TlMgInI₂Br₄ (#5) by HSE -> volume 37.1 Å³/atom
Ti₅Pb (#10) by GGA-PBEsol (remark: doubtful: it relaxed to a cell whose proportions differ from the given one's by over 8%) -> volume 17.7 Å³/atom